W2NiB2 (Immm), (112)-oriented surface, NSP calculation
functional: r²SCAN
specific surface energy: 3.16 J/m2

Sc2Si2O7 (P2_1/m), (101)-oriented surface
functional: r2SCAN+rVV10
specific surface energy: 1.28 J/m2

Zr4CuP (P4/mcc), (310)-oriented surface
functional: r²SCAN
specific surface energy: 1.96 J/m2

Bi2Os2O7 (Fd-3m), (331) surface
functional: r²SCAN
specific surface energy: 0.87 J/m2

V3CSe (Cmcm), (010)-oriented surface
functional: r²SCAN
specific surface energy: 0.63 J/m2

Hf3GaN (Cmcm), (011) surface
functional: r²SCAN
specific surface energy: 2.13 J/m2

Ta2Te3 (P6_3/mmc), (0001)-oriented surface
functional: r2SCAN+rVV10
specific surface energy: 0.18 J/m2

Ni5O6 (C2/m), (131) surface
functional: r2SCAN+U+rVV10
specific surface energy: 1.34 J/m2